Computed values

gadolinium disulfide (GdS₂) in P2₁/c, monoclinic by DFT-PBEsol → net moment 2.33 μB per atom
ScMnGe in I4/mmm by DFT-r2SCAN → net moment 1.31 μB per atom
Cu₄MnNiGe₂S₈ in Amm2, orthorhombic by DFT-HSE06 → net moment 0.44 μB per atom
SrYMg₄Co₂ in Amm2, orthorhombic, on the lattice of SrYMg4Pt2 by DFT (LDA) → net moment 0.00 μB per atom
Ni₂Cu in Immm, orthorhombic by DFT-HSE06 → net moment 0.59 μB per atom
CrIn₁₂ in Im3̄, cubic by DFT-PBEsol (remark: not the ground state) → net moment 0.27 μB per atom
MnFe in P6̄m2, hexagonal, P-6m2 order with 64% unlike pairs by HISS → net moment 3.38 μB per atom
TiAu2Al in P4/mmm by LDA (VWN) → net moment 0.00 μB per atom
Hf₂VS₆ in R3̄, rhombohedral, at 2 GPa by rev-vdW-DF2 → net moment 0.11 μB per atom
Mg₄MnSe₄Te in I4̄, tetragonal by PBEsol+U → net moment 0.50 μB per atom
GdCuSTe in R3̄m, rhombohedral, -0.5% uniaxial strain along [0001] by DFT-PBEsol → net moment 1.75 μB per atom
VNb2Pt2S10 in P-3m1 by rev-vdW-DF2 → net moment 0.07 μB per atom